{"formula": "BiIn4", "sg": "P-3m1, No. 164", "case": "+3.6% shear, axes [0001] and [11-20]", "xc": "r2SCAN+D3(BJ)", "reflectivity R(λ = 589 nm) [%]": 85.47, "index of refraction at 589 nm": 1.653, "extinction coefficient at 589 nm": 6.202, "index of refraction at 193 nm": 0.162, "extinction coefficient at 193 nm": 1.903}
{"formula": "C14 Co2Ta", "case": "under biaxial strain of +1% in the (0001) plane", "xc": "r2SCAN", "strain perpendicular to the (0001) plane [%]": -0.722}
{"formula": "aluminum tetraoxycarbide", "sg": "Cmc21, No. 36", "case": "uniaxial strain ∥ [100]: +1%, transverse dimensions constant", "xc": "HSE06", "calculated bandgap [eV]": 5.15}
{"formula": "In3Al2BP6", "sg": "P3m1", "case": "at 3 GPa", "xc": "r2SCAN", "volume [Å3/atom]": 20.9}
{"formula": "HgTa3N", "sg": "Cmcm, No. 63", "case": "cell parameters taken from Ta3ZnN", "xc": "r2SCAN", "calculated bandgap [eV]": 0.00}
{"formula": "Ni6PtFe5", "sg": "Cmmm, No. 65", "xc": "PBEsol+DMFT", "calculated bandgap [eV]": 0.00}
{"formula": "FeBe4Ge", "sg": "F-43m, No. 216", "xc": "r2SCAN", "transverse sound velocity v_t of the polycrystalline aggregate [km/s]": 4.327, "Debye temperature derived from elastic moduli [K]": 694.6}
{"formula": "LiAgC2N2", "sg": "R-3m", "xc": "r2SCAN", "directionally averaged hole effective mass (harmonic mean) [mₑ]": 1.950, "optical transition energy (median) [eV]": 7.264}
{"formula": "Ga2ZnIr2Co2Fe", "sg": "P4mm, No. 99", "xc": "r2SCAN+SOC", "near-Fermi-level density of states (DOS, window half-width ≈ 0.2 eV) [states/eV per atom]": 0.364, "maximum local spin moment [Bohr magnetons]": 3.074, "maximum absolute m_orb over all atomic sites [Bohr magnetons]": 0.052}
{"formula": "ordered MoS0.5Se1.5", "sg": "P3m1, No. 156", "case": "under biaxial strain of +3% in the (0001) plane", "xc": "rev-vdW-DF2", "elastic strain energy [meV/atom]": 23.18, "average in-plane stress (tensile positive) [GPa]": 6.116}
{"formula": "Mg3Al2O6", "sg": "R3m", "xc": "evGW@r2SCAN", "calculated bandgap [eV]": 6.82}
{"formula": "Sc2NiAl4Ge2", "sg": "I4/mmm", "xc": "r2SCAN", "near-Fermi-level density of states (DOS, window half-width ≈ 0.2 eV) [states/eV per atom]": 0.329}
{"formula": "NbBaP2O8", "sg": "P-3m1, No. 164", "case": "+2.25% shear, axes [0001] and [1-100]", "xc": "r2SCAN", "average nearest-neighbor distance [Å]": 1.677, "d_min(Ba–first shell) [Å]": 2.887, "longest Ba–X distance (X = first-shell neighbor) [Å]": 3.087}
{"formula": "ordered LuSc3Sb0.5As3.5", "sg": "Imm2, No. 44", "case": "uniaxial strain ∥ [010]: +2%, transverse dimensions constant", "xc": "PET-MAD-S 1.6 (machine-learned potential)", "elastic strain energy [meV/atom]": 4.650, "σ (uniaxial, tension positive) [GPa]": 3.353}
{"formula": "Mn4WHf", "sg": "F-43m, No. 216", "case": "under uniaxial strain of +1.5% in the [111] direction", "xc": "r2SCAN", "remark": "doubtful: the average over energy may be far from the value at the Fermi level itself, and can even change the other way", "near-Fermi-level density of states (DOS, window half-width ≈ 0.2 eV) [states/eV per atom]": 1.464}
{"formula": "CoY3O", "sg": "P4/mbm, No. 127", "xc": "v2-sregTM", "near-Fermi-level density of states (DOS, window half-width ≈ 0.2 eV) [states/eV per atom]": 0.781}
{"formula": "Ru6PtNi2", "sg": "P-3m1", "xc": "HISS", "volume [Å3/atom]": 12.9}
{"formula": "C4H9N", "sg": "P21/c, No. 14", "case": "+6.75% shear, axes [100] and [010]", "xc": "rev-vdW-DF2", "remark": "doubtful: the cell may not be fully relaxed", "directionally averaged hole effective mass (harmonic mean) [mₑ]": 3.286}
{"formula": "Sn4MnNi3La2", "sg": "P-4m2, No. 115", "xc": "HSE06", "remark": "not the ground state", "near-Fermi-level density of states (DOS, window half-width ≈ 0.2 eV) [states/eV per atom]": 0.402, "spin polarization near the Fermi level [%]": -7.14, "maximum local spin moment [Bohr magnetons]": 4.384}
{"formula": "LaScAl2O6", "sg": "P-3m1", "case": "+1% uniaxial strain along [11-20]", "xc": "G0W0+BSE", "reflectivity R(λ = 589 nm) [%]": 11.94, "index of refraction at 589 nm": 2.056}
{"formula": "LuAlH6", "sg": "R-3m", "xc": "SevenNet-l3i5 (machine-learned potential)", "volume [Å3/atom]": 8.0}
{"formula": "Ag2SiSe3", "sg": "Cc", "case": "at 3 GPa", "xc": "DD-PBE0", "calculated E_g^dir [eV]": 1.944}
{"formula": "CuTa", "sg": "Pm-3m, No. 221", "xc": "r2SCAN", "volume [Å3/atom]": 14.9}
{"formula": "molybdenum disulfide", "sg": "P-6m2, No. 187", "case": "under biaxial strain of +3% in the (0001) plane", "xc": "PBEsol+DMFT", "largest local d moment surviving at long times in the paramagnet [Bohr magnetons]": 0.073, "maximum instantaneous local moment of a d shell [Bohr magnetons]": 1.731}
{"formula": "Al2Ga2B3As7", "sg": "R3m, No. 160", "case": "at a pressure of 10 GPa", "xc": "MACE-MPA-0 (machine-learned potential)", "volume [Å3/atom]": 17.3}
{"formula": "VHf4SSe9", "sg": "P3m1, No. 156", "xc": "r2SCAN+D3(BJ)", "calculated bandgap [eV]": 0.00}
{"formula": "Ag3Au8", "sg": "C2/m, No. 12", "xc": "PET-MAD-S 1.6 (machine-learned potential)", "remark": "without LO-TO splitting", "highest phonon wavenumber at q = 0 (without LO–TO splitting) [cm-1]": 139}
{"formula": "RhIrMn3Se8", "sg": "Cm, No. 8", "xc": "HSE06", "remark": "not the ground state", "maximum local spin moment [Bohr magnetons]": 4.488}
{"formula": "Ta3Ca4NaO12", "sg": "Im-3m, No. 229", "xc": "HSE06", "calculated bandgap [eV]": 4.69}
{"formula": "Ba3InO", "sg": "Pm-3m", "xc": "WC", "lowest optical phonon frequency at Γ (imaginary shown as negative) [cm-1]": 41.96}
{"formula": "LiH3NCl", "sg": "P21, No. 4", "xc": "MACE-MPA-0+D3(BJ) (machine-learned potential)", "volume [Å3/atom]": 11.8}
{"formula": "Mg2Pb2SSe3", "sg": "P3m1", "xc": "LDA", "electron effective mass [mₑ]": 0.62}